[ωB97M-V/SMD//B3LYP-D4 with no outer waters] [SiO2(C2H3O2)(OH)]²⁻ anion in water, tetrahedral, singlet, ligand bound by 1 carboxyl O; ligand, in any protonation state: acetate: Si–O(carboxyl) Wiberg bond index = 0.47, Wiberg bond index (WBI) of the Si–oxo bond = 1.03, Si–hydroxido Wiberg BO = 0.63
[ωB97M-V/SMD//B3LYP-D4 with no outer waters] [Si(C3H3O4)(OH)3] (solvent: water), tetrahedral, singlet, ligand bound by 1 carboxyl O, protonated at carboxyl O; ligand, in any protonation state: malonate: Si–O(carboxyl) Wiberg bond index = 0.60, Si–hydroxido Wiberg BO = 0.78